First-principles data

According to r2SCAN meta-GGA, interstitial In near the interface of amorphous SiO2 on amorphous InGaZnO4 (model 2) (0.6 Å into the amorphous SiO2 from interface 1, bonded to 6 O at charge +3, bonded to 6 O at charge +1) (remark: one site in one model; a metastable level in HSE06; the same calculation in HSE06 missed its lab check) has a transition level above valence band of amorphous InGaZnO4 (+2/+1) of 0.95 eV.
At the HISS level, O vacancy with added H near the amorphous HfO2/amorphous InGaZnO4 interface (6.3 Å into the amorphous InGaZnO4 from interface 1) (remark: one site in one model; a metastable level in HSE06; the passivant doesn't stay bonded at the defect; includes a wider rearrangement of the stack; its depth differs with its charge; the same calculation in HSE06 missed its lab check) shows a transition level above valence band of amorphous InGaZnO4 (+2/+1) of 2.24 eV.